Calculated properties

formula & symmetry & functional & result \\
\hline
Nb$_2$Co$_2$Ga & P4/mbm, no. 127 & DFT-r2SCAN & mean Bader charge (Nb) 1.08 e; mean Bader charge (Co) -0.94 e; mean Bader charge (Ga) -0.28 e \\
ZrCoAu & Cmcm, no. 63 & DFT-r2SCAN & mean Bader charge (Zr) 1.67 e; mean Bader charge (Co) -0.81 e; mean Bader charge (Au) -0.85 e \\
Gd$_4$Si$_3$S$_{12}$ & R3c, no. 161 & DFT-r2SCAN & mean Bader charge (Gd) 1.99 e; mean Bader charge (Si) 2.71 e; mean Bader charge (S) -1.34 e \\
Ga2TeSe2 & Cc & r2SCAN+rVV10 & mean Bader charge (Ga) 0.93 e; mean Bader charge (Te) -0.41 e; mean Bader charge (Se) -0.72 e \\
Eu11Zn6Sb12 & C2/m & r2SCAN+rVV10 & mean Bader charge (Eu) 1.30 e; mean Bader charge (Zn) 0.14 e; mean Bader charge (Sb) -1.26 e \\
Li4Fe2Cr3Ti3O16 & P1 & r2SCAN+U & mean Bader charge (Li) 0.89 e; mean Bader charge (Fe) 1.95 e; mean Bader charge (Cr) 1.92 e; mean Bader charge (Ti) 2.36 e; mean Bader charge (O) -1.27 e \\
Rb2K3AgBr6 & C2/m & r2SCAN+rVV10 & mean Bader charge (Rb) 0.83 e; mean Bader charge (K) 0.84 e; mean Bader charge (Ag) 0.55 e; mean Bader charge (Br) -0.78 e \\
Zr3CuO & Cmcm & DFT-r2SCAN & mean Bader charge (Zr) 1.12 e; mean Bader charge (Cu) -1.84 e; mean Bader charge (O) -1.51 e \\